First-principles data

r²SCAN ΔSCF on r²SCAN+rVV10 geometries gives a surface O atom (bonded to 2 Ti, and to Hf of the adsorbate; 1.3 Å below the adsorbate-free surface's top heavy atom; one of 2 alike) beside intact adsorbed HfBr4 on hydroxyl-covered anatase TiO$_{2}$(001) with a terminal OH density of 4.7 × 10¹⁴ cm⁻² (coverage = 0.78/nm2) (remark: its lab check passed, but had no case like this; the real surface's full reconstruction is left out) an O 1s BE (vs. E$_{vac}$ of the adsorbate-free surface, one-point calibration to experiment) of 535.45 eV, an O 1s chemical shift referenced to the substrate's own O 1s line of -0.20 eV, an initial-state contribution to the substrate-referenced oxygen 1s binding-energy shift of -0.42 eV and an O 1s core-level shift from the substrate line (final-state part only) of 0.22 eV.
ωB97X-D3(BJ) predicts that the reactant complex of the gas-phase abstraction Hf(N(CH3)2)3Cp + CH3 → Hf(CH3NCH2)(N(CH3)2)2Cp + CH4 (2S+1 = 2) has an entropy change from the isolated reactants at 298 K and 1 bar of -113.7 J/(mol K), a net charge of the first reactant fragment from Hirshfeld population analysis of -0.02 e and a net spin population (α − β) on the first reactant moiety of 0.04.
B3LYP-D4/C-PCM predicts that Int2 of Si-Si bond breaking in SiH(SiH$_{3}$)$_{2}$-SiH$_{3}$ by OH⁻ in aqueous solution (cluster model of silicon) (1 further explicit water, etchant at 1 mol/L, associative path; at this point: with the bond broken and a new group on the center) has a Si–Si_LG distance (LG: leaving group) of 4.076 Å, a Si–O distance to the incoming group of 1.666 Å and a bond angle between the newly attached and departing groups of 48 deg.
r²SCAN+rVV10 gives a Cl atom (in Cl3Ti; bonded to Ti; accepting an H bond from O) of the adsorbed product of the step O-H* + TiCl4 → O-TiCl3* + HCl on OH-covered β-Ga$_{2}$O$_{3}$(010) (terminal hydroxyl density 5.8 nm⁻², bridging hydroxyl density 5.8 nm⁻²) (coverage = 0.73/nm2) (remark: the product may have lower forms) a bonded Cl–Ti distance of 2.34 Å, a r(H···A) as hydrogen-bond acceptor from O–H of 2.37 Å and a perpendicular height above the outermost heavy atom of the adsorbate-free substrate of 0.3 Å.
HSE06 gives a Pt substitutional in diamond-cubic Ge (space group Fd$\bar{3}$m) (lowest-energy configuration for each charge state) (remark: the spin is unsure) a relaxation volume (charge state -1, electron reservoir at the VBM) of -0.5 Å3, a relaxation volume ΔV$_{rel}$ of the -1 charge state, Fermi energy at the conduction band edge of -8.6 Å3, a lower bound over defect orientations of the formation energy change per unit tensile biaxial strain in the (001) plane, charge -1, Fermi level at VBM of -104 meV/%, a largest (most positive) strain derivative of the formation energy among defect orientations, (001) biaxial tension, charge state -1, Fermi level at the valence band maximum of 56 meV/%, a strain derivative of the defect formation energy for uniaxial stress along [110] (tensile strain positive), charge state -1, E$_{F}$ at the VBM, minimum over defect orientations of -95 meV/% and a max ∂E$_{form}$/∂ε for [110] uniaxial stress, tension positive, maximum taken over orientations, charge state q = -1, ε$_{F}$ = VBM of 28 meV/%.
r²SCAN+rVV10 predicts that the reaction O-SiF3* + H2O → O-SiF2(OH)* + HF (co-reactant's ligand exchange; following O-H* + SiF4 → O-SiF3* + HF; the grafted Si is bonded to one O of the surface) on hydroxylated α-cristobalite SiO$_{2}$(101) (single silanols, 4.9 OH/nm²) (1.63 nm² surface cell) has a lower limit of the transition-state imaginary vibrational frequency of 557 cm^-1.
r²SCAN gives a Ga atom (bonded to 5 O at 1.83 to 2.29 Å) in amorphous In-Ga-Zn oxide (In:Ga:Zn = 1:1:2) (defect-free, quenched sample 8) (remark: such values missed their lab check; a learned potential made the glass) a C_Q(⁷¹Ga) of 17.2 MHz and a η$_{Q}$ of 0.66.
harmonic transition-state theory on rev-vdW-DF2 gives the reaction Ir(Me-amd)(CO)2* → Ir(CO)2* + Me-amd* on Ir(111) precovered with 11.2 Al per nm² (1.61 nm² cell, Me-amd: N,N'-dimethylacetamidinate) (remark: this method missed its lab check on clean surfaces' barriers; the surface itself rearranges; the search may have missed a lower arrangement of the layer; may be too fast, as any rise to the separated fragments isn't counted) a log10 γ at 300 °C, γ = reaction probability per gas-surface collision of 0.0.
ωB97M-V/SMD//B3LYP-D4 gives the oxidation of the Si-Si bond in the silicon cluster model SiH$_{2}$F-SiH$_{3}$ by H$_{2}$SO$_{5}$ in aqueous solution (3 extra explicit H2O, preassociated etchant at 1 mol/L, multistep oxidation) (remark: this method missed its lab check; the change with temperature is unreliable) a ΔG‡(80 °C, largest rise from reactants or any earlier minimum) of 101.1 kJ/mol, a log10 of the Eyring rate constant per bond (s⁻¹) at 80 °C and 1 M preassociated etchant of -2.1, a ΔG‡(130 °C, largest rise from reactants or any earlier minimum) of 109.8 kJ/mol and a log10 of the Eyring rate constant per bond (s⁻¹) at 130 °C and 1 M preassociated etchant of -1.3.
r²SCAN+rVV10//rev-vdW-DF2 predicts that Hf(NH$_{3}$)F$_{4}$* → Hf(NH$_{2}$)(HF)F$_{3}$* on Hf/N-terminated HfN(100) (remark: the same calculation in rev-vdW-DF2 missed its lab check) has an intrinsic activation energy of the surface step, from the adsorbed reactant of 1.60 eV.
r²SCAN predicts that a Zn atom (bonded to 4 O; 3.61 Å from the defect) at interstitial H (charge +1; as a hydroxyl; nearest metals Zn at 2.4 Å, Zn at 2.5 Å, Zn at 2.5 Å, Ga at 3.0 Å and Zn at 3.0 Å) in amorphous Ga-Zn-O with Ga:Zn = 1:1 (remark: not checked against measurements; a learned potential made the glass; without the cell's charged background, about 0.2 eV higher per unit of positive charge; with the core hole its sign may differ) has a Zn 1s XPS binding energy shift (initial-state approximation) referenced to the mean of all Zn sites in the defect-free film of 0.15 eV and an initial-state Zn 1s core-level shift (CLS) from the same atom's binding energy in the pristine structure of 0.02 eV.
r²SCAN+rVV10 predicts that wurtzite-structure ZnO with 2.08% cation-site occupancy by zirconium and 2.08% charge-compensating metal-site vacancies (σ = 0, single SQS configuration, Zn$_{46}$ZrO$_{48}$) (remark: not checked against measurements) has a static relative permittivity ε$_{r}$ normal to c at constant strain of 8.87 and a κ$_{33}$ (static, fixed strain) of 11.06.